Calculated properties

Pb3Cd3Se2STe3 (Cm); rSCAN (remark: doubtful: it includes the strain energy of another functional's geometry); energy of mixing ΔE_mix (reference states: PbCdSeTe and PbCdSTe, both in space group R3m) 0.789 meV per atom